DFT results

Compound, Case, Theory, Remark, "E_B(C 1s) (adsorbate-free surface E_vac = 0, calibrated to one experimental line) [eV]"
hydroxylated (-111) surface of monoclinic HfO2 with 2.3 terminal and 2.3 bridging OH groups per nm², "C atom (in C6H14O2Ti; bonded to H, O and 2 C; C-O 1.42 Å, C-C 1.52 Å) of the adsorbed product of the step O-H* + O-Ti(OiPr)3* → (O)2Ti(OiPr)2* + iPrOH (earlier: Ti(OiPr)4 binds at O-H and loses OiPr as iPrOH), adsorbed at an areal density of 0.76/nm²", HSE06 ΔSCF on r2SCAN+rVV10 geometries, "its lab check passed, but had no case like this; the product may have lower forms", 291.71